Computed values

* Ta₃GaB in No. 63: r²SCAN net moment 0.00 μB per atom
* Sr₁₁As₆O₂ in No. 115: r²SCAN net moment 0.00 μB per atom
* ZrZn₂Al in No. 123: GGA-PBEsol net moment 0.00 μB per atom
* Sr₇Mg₄Cd₁₃As₁₆ in No. 156: r2SCAN+rVV10 net moment 0.00 μB per atom
* Ni₇Cu₄Sn₃Sb₅ in No. 38: r²SCAN net moment 0.00 μB per atom
* KLa4In2N3 in R-3m: GGA-PBEsol net moment 0.00 μB per atom
* Cs₂LiGe₃As in No. 160: HSE net moment 0.00 μB per atom
* CsCo20As6 in Cm: r²SCAN (remark: the magnetic order is undecided) net moment 0.30 μB per atom
* Rb3Mo2O8 in C2/c: r2SCAN+U (remark: the magnetic order is undecided) net moment 0.08 μB per atom
* CaCd3S4 in Pmn21: r2SCAN+rVV10 net moment 0.00 μB per atom
* Sr4SiP4 in P-43n: r2SCAN+rVV10 net moment 0.00 μB per atom
* Pd4PtBi3Sb in P63/mmc: r2SCAN+rVV10 net moment 0.00 μB per atom
* KCoP₂O₇ in No. 14: r2SCAN+U net moment 0.00 μB per atom
* Ca2CuO3 in Immm: r²SCAN net moment 0.00 μB per atom
* BaNb₂O₆ in No. 51: HSE net moment 0.00 μB per atom
* K₄MgAu₇ in No. 164: r²SCAN net moment 0.00 μB per atom